Computed values

MgEr/silicon (110) stack
functional: r2SCAN with HSE06 band edges
remark: this method failed its lab check; 4f levels left out
electron injection barrier: 0.42 eV
hole injection barrier: 0.70 eV

copper (001)/indium oxide (11−20) (corundum type) interface
functional: r2SCAN+rVV10
equilibrium interfacial distance d0: 1.53 angstrom